Simulation summary

Within RPBE, Mn diffusion along the Σ13 (431)[-111] symmetric tilt grain boundary in fcc Cu (remark: the same calculation in r2SCAN missed its lab check; may depend on the cell's width) is found to have a migration barrier of the Mn interstitial or interstitialcy (along [-111]) of 1.49 eV and a migration barrier of the Mn interstitial or interstitialcy (along [2-57]) of 1.49 eV.